{"formula": "hexagonal GaN", "case": "P-for-N substitution complexed with a S-for-N substitution, charge +1, C1 symmetry, local vibrational mode: the 3rd highest of 3, mainly a stretch of Ga-P, in a phonon gap", "xc": "HSE06 at r2SCAN's lattice", "remark": "its lab check passed, but had no case like this", "harmonic vibrational frequency [cm-1]": 473}
{"formula": "Q³ α-cristobalite SiO2(101) surface (4.9 SiOH nm⁻²)", "case": "band of the Si-O stretch of O bonded to Mo and Si (mixed with the Mo-O stretch of O bonded to Mo and Si; one mode per cell) at the reacting site before the step O-MoCl3(OH)* + H2O → O-MoCl2(OH)2* + HCl (earlier: MoCl5 binds at O-H and loses Cl as HCl, then H2O replaces the grafted group's Cl with OH, releasing HCl), 1.6 nm² per periodic cell", "xc": "GGA-PBEsol", "remark": "such values missed their lab check in r2SCAN+rVV10", "harmonic frequency [cm-1]": 955}
{"formula": "Ru(0001) with a (2×2) O adlayer at quarter-monolayer coverage in hcp hollows", "case": "band of the antisymmetric C-H stretch of CH3 bonded to N (the highest in wavenumber of 3 such; 9 modes per cell) at the reacting site after the step Hf(NMe2)4 → Hf(NMe2)3* + NMe2*, 1.0 nm² per periodic cell", "xc": "r2SCAN+rVV10", "remark": "such values missed their lab check in r2SCAN+rVV10; the product may have lower forms", "intensity-weighted centroid of the harmonic frequencies [cm-1]": 3059, "anharmonic frequency (Morse estimate) [cm-1]": 2927, "harmonic wavenumber after deuteration (H → D) [cm-1]": 2264}
{"formula": "diamond-cubic Ge", "sg": "Fd-3m", "case": "N on Ge's site next to Sn on Ge's site, at the measured lattice, charge +1, C3v symmetry, local vibrational mode: the highest of 2", "xc": "HSE06 hybrid DFT", "vibrational wavenumber in the harmonic approximation using a cell with 64 sites and a single k point [cm-1]": 440}
{"formula": "OH/H-terminated AlN(10-10) (one OH on each surface Al, one H on each surface N)", "case": "band of the bend of NH bonded to three Al (the higher in wavenumber of 2 such; one mode per cell) at the reacting site before the step O-H* + HfCl4 → O-HfCl3* + HCl, 0.9 nm² per periodic cell", "xc": "rev-vdW-DF2", "harmonic frequency [cm-1]": 975}
{"formula": "β-Si3N4(0001) with 6.0 NH2 and 6.0 NH per nm²", "case": "band of the rock of NH2 bonded to Si (the higher in wavenumber of 2 such; one mode per cell) at the reacting site after the step Ru(dmbd)(CO)3 → Ru(dmbd)(CO)2* + CO (dmbd = 2,3-dimethylbutadiene), 1.5 nm² cell", "xc": "r2SCAN+rVV10", "remark": "such values missed their lab check in r2SCAN+rVV10; the product may have lower forms; less sure, as it couples to atoms that were held", "harmonic frequency [cm-1]": 903, "harmonic wavenumber after deuteration (H → D) [cm-1]": 740}
{"formula": "ZrSiO4", "sg": "No. 141", "case": "Y-for-Zr substitution complexed with interstitial H, charge 0, C1 symmetry, local vibrational mode: the 3rd highest of 4, in a phonon gap", "xc": "RPBE at r2SCAN's lattice", "remark": "its lab check passed, but had no case like this; the structure may be metastable in r2SCAN", "harmonic vibrational frequency [cm-1]": 794}
{"formula": "clean MgO(100)", "case": "gain peak (mostly the antisymmetric C-H stretch of CH3 bonded to Mg and Si) in the infrared difference spectrum (after less before, reacting groups only, field normal to the surface, 20 cm-1 line width) of the step SiMe3(NMe2) → SiMe3* + NMe2*, 1.4 nm² per periodic cell", "xc": "r2SCAN+rVV10", "remark": "such values missed their lab check in r2SCAN+rVV10; the product may have lower forms", "harmonic frequency [cm-1]": 3065}
{"formula": "bare iridium (111) substrate", "case": "gain peak (mostly the symmetric C-H stretch of CH3 bonded to Pt) in the infrared difference spectrum (after less before, reacting groups only, field normal to the surface, 20 cm-1 line width) of the step Pt(MeCp)Me3 → Pt(MeCp)Me2* + Me*, 1.0 nm² per periodic cell", "xc": "r2SCAN+rVV10", "remark": "such values missed their lab check in r2SCAN+rVV10; other bonds also changed, which the equation doesn't show; the product may have lower forms", "harmonic frequency [cm-1]": 2994}
{"formula": "cubic Y2O3", "sg": "No. 206", "case": "F-for-O substitution complexed with a Si-for-Y substitution, charge 0, C1 symmetry, local vibrational mode: the highest of 3", "xc": "PBEsol at r2SCAN's lattice", "remark": "its lab check passed, but had no case like this", "harmonic vibrational frequency [cm-1]": 723}
{"formula": "bare Mo(110)", "case": "band of the rock of CH3 bonded to N (the 3rd highest in wavenumber of 4 such; one mode per cell) at the reacting site before the step NMe2* + H* → HNMe2 (earlier: HNMe2 dissociates at a bond to H), 1.1 nm² cell", "xc": "r2SCAN+rVV10", "remark": "such values missed their lab check in r2SCAN+rVV10", "harmonic frequency [cm-1]": 1071, "harmonic wavenumber after deuteration (H → D) [cm-1]": 825}
{"formula": "Si(111) covered with hydrogen except at the reacting site", "case": "gain peak (mostly the Si-H stretch of SiH bonded to two Cl and Si) in the infrared difference spectrum (after less before, reacting groups only, field normal to the surface, 20 cm-1 line width) of the step SiHCl3(g) → SiHCl2* + Cl* (at two neighbouring top atoms (bare Si and bare Si)), 1.2 nm² per periodic cell", "xc": "r2SCAN+rVV10", "remark": "the product may have lower forms", "harmonic frequency [cm-1]": 2225}
{"formula": "hydroxylated (-111)-oriented monoclinic HfO2 surface with 2.3 × 10¹⁴ terminal and 2.3 × 10¹⁴ bridging OH per cm²", "case": "band of the skeletal bend at C bonded to two C and N (mixed with the skeletal bend at CH bonded to two C; the 2nd highest in wavenumber of 3 such; one mode per cell) at the reacting site after the step OH* + aniline → NHPh* + H2O, 1.3 nm² per periodic cell", "xc": "rev-vdW-DF2", "remark": "such values missed their lab check in r2SCAN+rVV10; the product may have lower forms", "harmonic frequency [cm-1]": 540}
{"formula": "hydroxylated α-Al2O3(0001) with a bridging OH density of 15.3 nm⁻²", "case": "band of the rock of CH3 bonded to C (mixed with the twist of CH2 bonded to C and Zn; the higher in wavenumber of 2 such; one mode per cell) at the reacting site after the step O-SiMe3* + ZnEt2 → O-ZnEt* + SiMe3Et (earlier: SiMe3(NMe2) binds at O-H and loses NMe2 as HNMe2), 1.4 nm² per periodic cell", "xc": "rev-vdW-DF2", "remark": "such values missed their lab check in r2SCAN+rVV10; the product may have lower forms", "harmonic frequency [cm-1]": 1217}
{"formula": "4H-SiC", "case": "Ti-for-Si substitution complexed with a C self-interstitial, 4H polytype, charge -1, Cs symmetry, local vibrational mode: the 3rd highest of 3, mostly of atoms other than the defect's C, in a phonon gap", "xc": "HSE06 at r2SCAN's lattice", "remark": "its lab check passed, but had no case like this", "harmonic vibrational frequency [cm-1]": 677}
{"formula": "zinc-blende InP", "case": "Cd-for-In substitution complexed with interstitial H, charge 0, C3v symmetry, local vibrational mode: the 2nd highest of 3 found about its light atoms, a bend or wag of H across its bond to P, 2-fold degenerate", "xc": "RPBE at r2SCAN's lattice", "vibrational wavenumber in the harmonic approximation using a cell with 64 sites and a single k point [cm-1]": 455}